Computed values

crystal	symmetry	case	method	remark	result
cubic intermetallic MgFeIr2	Fm-3m	-	rVV10	-	N(E) within ~0.2 eV of EF 0.506 states/eV per atom; avg. Fermi velocity vF 4.017 10⁵ m/s; spin polarization near the Fermi level 73.21 %; G_VRH 89.02 GPa; polycrystalline Young's modulus (Hill) 230.5 GPa; second-order elastic constant C11 264.7 GPa
tetragonal intermetallic MgLa2Y	P4mm	(110)-oriented surface, film thickness 10.4 Å	BLYP	-	N(E) within ~0.2 eV of EF 1.434 states/eV per atom
YHfNi2Al4	Amm2	-	r2SCAN+rVV10	-	N(E) within ~0.2 eV of EF 0.256 states/eV per atom
intermetallic PrCd2	-	slab model of the (10-10) surface, ≈9 Å thick, Cd → Pb substitution at the outermost Cd sites	DFT-HSE06	-	N(E) within ~0.2 eV of EF 0.362 states/eV per atom; spin polarization near the Fermi level 12.51 %; maximum atom-resolved spin moment 2.209 μB
RhPdAs	P-62m	(10-10) surface, 16.7 Å film	DFT-r2SCAN	-	N(E) within ~0.2 eV of EF 0.328 states/eV per atom
tetragonal intermetallic Sc4RuPd3	P4/mmm	(110)-oriented surface, film thickness 9.1 Å	DFT-r2SCAN	doubtful	N(E) within ~0.2 eV of EF 0.539 states/eV per atom
tetragonal ordered CoGe0.2Si0.8	P4/m	(110)-oriented surface, film thickness 9.1 Å	DFT-r2SCAN	-	N(E) within ~0.2 eV of EF 0.471 states/eV per atom
monoclinic intermetallic Ca4Rh2Zn3	C2/m	(001)-oriented surface, film thickness 13.1 Å	DFT (LDA)	doubtful	N(E) within ~0.2 eV of EF 0.591 states/eV per atom
AlB2-type CrB2	P6/mmm	(10-11) surface, 9.6 Å film	TM	-	N(E) within ~0.2 eV of EF 0.460 states/eV per atom; maximum atom-resolved spin moment 0.000 μB
trigonal intermetallic Zr2Ni4ZnAl	P-3m1	-	DFT (LDA)	-	N(E) within ~0.2 eV of EF 0.693 states/eV per atom
hexagonal intermetallic YbAgBi	P6_3mc	(11-20)-oriented surface, film thickness 9.6 Å	DFT-r2SCAN	doubtful: the average over energy may be far from the value at the Fermi level itself, and can even change the other way	N(E) within ~0.2 eV of EF 2.832 states/eV per atom
cubic intermetallic GdPd2In	Fm-3m	(110)-oriented surface, film thickness 4.8 Å	DFT-r2SCAN	doubtful	N(E) within ~0.2 eV of EF 0.474 states/eV per atom
tetragonal intermetallic Ta3WMn2	P4/mmm	-	DFT-r2SCAN	-	N(E) within ~0.2 eV of EF 0.545 states/eV per atom
Zr2PtSi2Ge	-	slab model of the (100) surface, ≈8-Å-thick layer, indices in the ordered crystal's lattice basis	DFT-PBEsol	-	N(E) within ~0.2 eV of EF 0.562 states/eV per atom
hexagonal intermetallic YbAuIn	P-62m	-	DFT-PBEsol	doubtful	N(E) within ~0.2 eV of EF 1.802 states/eV per atom
rhombohedral vanadium telluride VTe2	R3m	-	vdW-DF2	-	N(E) within ~0.2 eV of EF 0.463 states/eV per atom; avg. Fermi velocity vF 1.834 10⁵ m/s; spin polarization near the Fermi level -55.17 %; maximum atom-resolved spin moment 0.906 μB